DFT results

Compound	Case	Theory	Remark	Result
zero-bias junction of w-Al₀.₆₇Sc₀.₃₃N(0001) with Al-terminated IrAl(001) on both sides	8 cation planes thick, ordered alloy with zigzag chains of the rarer cation, CsCl-type IrAl strained to fit the film, abrupt single-domain model	TASK on r2SCAN+rVV10 geometries	not checked against measurements; the electrode is strained by up to 5.7%	out-of-plane internal field E_int in the film (positive if parallel to the polarization) 7.9 MV/cm
shorted metal-ferroelectric-metal structure of Pca2_1 Hf₀.₅Zr₀.₅O₂(001) with Ti-terminated TiN(111) as top and bottom electrodes	8 cation planes thick, ordered alloy, rock-salt TiN strained to fit the film, abrupt single-domain model, polarization counted from cubic fluorite, with 1/2 O removed for each outermost cation at its top interface, polarized away from the top interface	LDA on r2SCAN+rVV10 geometries	not checked against measurements; the film became distorted at an interface	out-of-plane internal field E_int in the film (positive if parallel to the polarization) -2.4 MV/cm
ferroelectric t-PbTiO₃(001) (P4mm) between (001)-oriented platinum plates with no voltage across them	17 cation planes thick, ending in TiO2, fcc Pt strained to fit the film, abrupt single-domain model, with Nb in place of all the outermost cations at its top interface, polarized away from the top interface	RPBE on r2SCAN+rVV10 geometries	not checked against measurements	out-of-plane internal field E_int in the film (positive if parallel to the polarization) 0.3 MV/cm
polar Pca2_1 Hf₀.₅Zr₀.₅O₂(111) slab between the (0001) faces of two ruthenium electrodes shorted together	6 cation planes thick, ordered alloy, hcp Ru strained to fit the film, abrupt single-domain model, polarization counted from cubic fluorite, with 1/2 O added for each outermost cation at its top interface, polarized away from the top interface	TASK on r2SCAN+rVV10 geometries	not checked against measurements	out-of-plane internal field E_int in the film (positive if parallel to the polarization) -2.2 MV/cm
shorted capacitor of wurtzite Al0.67Sc0.33N (0001) on Ti-ended TiN(111) and under Al(111)	8 cation planes thick, ordered alloy with zigzag chains of the rarer cation, rock-salt TiN and fcc Al strained to fit the film, abrupt single-domain model, polarized away from the top interface	LDA on r2SCAN+rVV10 geometries	not checked against measurements; the bottom electrode is strained by up to 5.6%; an electrode reconstructed	out-of-plane internal field E_int in the film (positive if parallel to the polarization) 3.6 MV/cm
zero-bias junction of w-Ga₀.₆₇Sc₀.₃₃N(0001) with N-terminated NbN(111) on both sides	8 cation planes thick, ordered alloy with zigzag chains of the rarer cation, rock-salt NbN strained to fit the film, abrupt single-domain model	r2SCAN+rVV10	not checked against measurements; the electrode is strained by up to 6.2%; an electrode reconstructed	out-of-plane internal field E_int in the film (positive if parallel to the polarization) -2.9 MV/cm
polar Pca2_1 Hf₀.₅Zr₀.₅O₂(001) slab between the (110) faces of two copper electrodes shorted together	8 cation planes thick, ordered alloy, fcc Cu strained to fit the film, abrupt single-domain model, polarization counted from cubic fluorite	r2SCAN+rVV10	not checked against measurements	out-of-plane internal field E_int in the film (positive if parallel to the polarization) 0.8 MV/cm
wurtzite Al₀.₆₇Sc₀.₃₃N(0001) thin-film capacitor with its top and bottom Pt(111) electrodes shorted together	8 cation planes thick, ordered alloy with zigzag chains of the rarer cation, fcc Pt strained to fit the film, abrupt single-domain model, with 1/3 N added for each outermost cation at its top interface, polarized away from the top interface	RPBE on r2SCAN+rVV10 geometries	not checked against measurements	out-of-plane internal field E_int in the film (positive if parallel to the polarization) -0.7 MV/cm
shorted metal-ferroelectric-metal structure of Pca2_1 Hf₀.₅Zr₀.₅O₂(111) with N-terminated MoN(0001) as top and bottom electrodes	6 cation planes thick, ordered alloy, NiAs-type MoN strained to fit the film, abrupt single-domain model, polarization counted from cubic fluorite	r2SCAN+rVV10	not checked against measurements; the electrode is strained by up to 5.4%; an electrode reconstructed	out-of-plane internal field E_int in the film (positive if parallel to the polarization) -1.9 MV/cm
shorted metal-ferroelectric-metal structure of Pca2_1 ZrO₂(111) with N-terminated WN(0001) as top and bottom electrodes	6 cation planes thick, NiAs-type WN strained to fit the film, abrupt single-domain model, polarization counted from cubic fluorite	LDA on r2SCAN+rVV10 geometries	not checked against measurements; an electrode reconstructed	out-of-plane internal field E_int in the film (positive if parallel to the polarization) -5.3 MV/cm
a shorted capacitor of polar (Pca21) HfO2 (001) between Nb-ended NbN(111) electrodes	8 cation planes thick, rock-salt NbN strained to fit the film, abrupt single-domain model, polarization counted from cubic fluorite	r2SCAN+rVV10	not checked against measurements	out-of-plane internal field E_int in the film (positive if parallel to the polarization) 3.7 MV/cm
polar Pca2_1 Hf₀.₅Zr₀.₅O₂(001) slab between the (110) faces of two molybdenum electrodes shorted together	8 cation planes thick, ordered alloy, bcc Mo strained to fit the film, abrupt single-domain model, polarization counted from cubic fluorite, with 1/2 F added for each outermost cation at its top interface, polarized away from the top interface	r2SCAN+rVV10	not checked against measurements	out-of-plane internal field E_int in the film (positive if parallel to the polarization) 0.6 MV/cm
wurtzite AlN(0001) thin-film capacitor with its top and bottom Al(111) electrodes shorted together	8 cation planes thick, fcc Al strained to fit the film, abrupt single-domain model	r2SCAN+rVV10	not checked against measurements; an electrode reconstructed	out-of-plane internal field E_int in the film (positive if parallel to the polarization) 0.5 MV/cm
short-circuited VN(110)/Hf₀.₅Zr₀.₅O₂(001)/VN(110) capacitor with a ferroelectric Pca2_1 film	8 cation planes thick, ordered alloy, rock-salt VN strained to fit the film, single domain, polarization counted from cubic fluorite	LDA on r2SCAN+rVV10 geometries	not checked against measurements; the electrode is strained by up to 6.4%; an electrode reconstructed; an interface reacted	out-of-plane internal field E_int in the film (positive if parallel to the polarization) -1.6 MV/cm
(100) slab of the tetragonal P42/nmc polymorph of ZrO₂ between short-circuited Mo(110) capacitor plates	8 cation planes thick, clamped to the polar phase's lattice, pseudocubic indices, fourfold axis in the plane along the polar phase's long axis, bcc Mo strained to fit the film, abrupt single-domain model	PBEsol on r2SCAN+rVV10 geometries	not checked against measurements	magnitude of E⊥ in the film 0.0 MV/cm
(0001)-oriented wurtzite AlN between short-circuited (110)-oriented NiSi₂ electrodes	8 cation planes thick, fluorite-type NiSi2 strained to fit the film, abrupt single-domain model	RPBE on r2SCAN+rVV10 geometries	not checked against measurements; an electrode reconstructed	out-of-plane internal field E_int in the film (positive if parallel to the polarization) 3.6 MV/cm
short-circuited SrRuO₃/PbTiO₃/SrRuO₃ (001) capacitor with a tetragonal P4mm film and RuO₂-terminated electrodes	17 cation planes thick, ending in PbO, cubic perovskite SrRuO3 strained to fit the film, abrupt single-domain model, with Sr in place of all the outermost cations at its top interface, polarized toward the top interface	TASK on r2SCAN+rVV10 geometries	not checked against measurements; carriers spilled into the film in r2SCAN+rVV10, so barriers and fields reflect a pinned band edge, not the interface	out-of-plane internal field E_int in the film (positive if parallel to the polarization) -5.2 MV/cm
short-circuited SrRuO₃/BaTiO₃/SrRuO₃ (001) capacitor with a tetragonal P4mm film and SrO-terminated electrodes	17 cation planes thick, ending in TiO2, at -2% biaxial strain, cubic perovskite SrRuO3 strained to fit the film, abrupt single-domain model	r2SCAN+rVV10	not checked against measurements; sensitive to spin; a band edge is near the Fermi level in r2SCAN+rVV10, so carriers may spill into the film	out-of-plane internal field E_int in the film (positive if parallel to the polarization) -3.7 MV/cm
a shorted capacitor of wurtzite Al0.67Sc0.33N (0001) between Al(111) electrodes	8 cation planes thick, ordered alloy with zigzag chains of the rarer cation, fcc Al strained to fit the film, abrupt single-domain model, with 1/3 N removed for each outermost cation at its top interface, polarized away from the top interface	RPBE on r2SCAN+rVV10 geometries	not checked against measurements	out-of-plane internal field E_int in the film (positive if parallel to the polarization) 1.8 MV/cm
a shorted capacitor of polar (Pca21) Hf0.5Zr0.5O2 (001) between Si-ended CoSi2(001) electrodes	10 cation planes thick, ordered alloy, fluorite-type CoSi2 strained to fit the film, abrupt single-domain model, polarization counted from cubic fluorite	TASK on r2SCAN+rVV10 geometries	not checked against measurements; the electrode is strained by up to 5.1%	out-of-plane internal field E_int in the film (positive if parallel to the polarization) 0.0 MV/cm
short-circuited SrVO₃/PbZr₀.₅Ti₀.₅O₃/SrVO₃ (001) capacitor with a tetragonal P4mm film and VO₂-terminated electrodes	17 cation planes thick, ending in PbO, ordered alloy, cubic perovskite SrVO3 strained to fit the film, abrupt single-domain model	RPBE on r2SCAN+rVV10 geometries	not checked against measurements; sensitive to spin; a band edge is near the Fermi level in r2SCAN+rVV10, so carriers may spill into the film	out-of-plane internal field E_int in the film (positive if parallel to the polarization) -3.3 MV/cm
wurtzite AlN(0001) thin-film capacitor with its top and bottom Mo(110) electrodes shorted together	10 cation planes thick, bcc Mo strained to fit the film, abrupt single-domain model	LDA on r2SCAN+rVV10 geometries	not checked against measurements	out-of-plane internal field E_int in the film (positive if parallel to the polarization) 2.6 MV/cm
short-circuited RhAl(110)/HfO₂(001)/RhAl(110) capacitor with a ferroelectric Pca2_1 film	8 cation planes thick, CsCl-type RhAl strained to fit the film, abrupt single-domain model, polarization counted from cubic fluorite	PBEsol on r2SCAN+rVV10 geometries	not checked against measurements	out-of-plane internal field E_int in the film (positive if parallel to the polarization) 2.0 MV/cm
a shorted capacitor of wurtzite AlN (0001) between Au(111) electrodes	8 cation planes thick, fcc Au strained to fit the film, abrupt single-domain model	self-consistent HSE06 on r2SCAN+rVV10 geometries	not checked against measurements; the electrode is strained by up to 6.6%; a hybrid is unreliable in the metal	out-of-plane internal field E_int in the film (positive if parallel to the polarization) -8.2 MV/cm
polar Pca2_1 ZrO₂(001) slab between the (111) faces of two platinum electrodes shorted together	8 cation planes thick, fcc Pt strained to fit the film, abrupt single-domain model, polarization counted from cubic fluorite	r2SCAN+rVV10	not checked against measurements; the electrode is strained by up to 5.3%; an electrode reconstructed	out-of-plane internal field E_int in the film (positive if parallel to the polarization) 0.5 MV/cm
wurtzite Al₀.₆₇Sc₀.₃₃N(0001) sandwiched between short-circuited B-terminated TiB₂(0001) electrodes	8 cation planes thick, ordered alloy with zigzag chains of the rarer cation, AlB2-type TiB2 strained to fit the film, abrupt single-domain model	LDA on r2SCAN+rVV10 geometries	not checked against measurements; the electrode is strained by up to 6.8%; an electrode reconstructed	out-of-plane internal field E_int in the film (positive if parallel to the polarization) 7.3 MV/cm
a shorted capacitor of polar (Pca21) ZrO2 (001) between Ni-ended NiSi2(001) electrodes	8 cation planes thick, fluorite-type NiSi2 strained to fit the film, abrupt single-domain model, polarization counted from cubic fluorite	PBEsol on r2SCAN+rVV10 geometries	not checked against measurements; the electrode is strained by up to 5.8%	out-of-plane internal field E_int in the film (positive if parallel to the polarization) 0.9 MV/cm
(0001)-oriented wurtzite AlN between short-circuited (110)-oriented CoSi₂ electrodes	8 cation planes thick, fluorite-type CoSi2 strained to fit the film, abrupt single-domain model	r2SCAN+rVV10	not checked against measurements	out-of-plane internal field E_int in the film (positive if parallel to the polarization) 6.6 MV/cm
short-circuited SrMoO₃(001)/wurtzite AlN(0001)/SrMoO₃(001) capacitor with MoO₂-terminated electrodes	8 cation planes thick, cubic perovskite SrMoO3 strained to fit the film, single domain	RPBE on r2SCAN+rVV10 geometries	not checked against measurements; an electrode reconstructed; an interface reacted; sensitive to spin	out-of-plane internal field E_int in the film (positive if parallel to the polarization) -7.1 MV/cm
polar Pca2_1 Hf₀.₅Zr₀.₅O₂(001) slab between the (110) faces of two tungsten electrodes shorted together	8 cation planes thick, ordered alloy, at -1% biaxial strain, bcc W strained to fit the film, abrupt single-domain model, polarization counted from cubic fluorite	r2SCAN+rVV10	not checked against measurements	out-of-plane internal field E_int in the film (positive if parallel to the polarization) 1.3 MV/cm
zero-bias junction of w-Al₀.₆₇Sc₀.₃₃N(0001) with Ti-terminated TiN(111) on both sides	6 cation planes thick, ordered alloy with zigzag chains of the rarer cation, rock-salt TiN strained to fit the film, abrupt single-domain model	LDA on r2SCAN+rVV10 geometries	not checked against measurements; the electrode is strained by up to 5.6%; the film is so thin that its interfaces distort its middle; a band edge may be pinned at the Fermi level	out-of-plane internal field E_int in the film (positive if parallel to the polarization) 9.9 MV/cm
wurtzite AlN(0001) thin-film capacitor with its top and bottom Ta(110) electrodes shorted together	8 cation planes thick, bcc Ta strained to fit the film, abrupt single-domain model	LDA on r2SCAN+rVV10 geometries	not checked against measurements	out-of-plane internal field E_int in the film (positive if parallel to the polarization) 2.9 MV/cm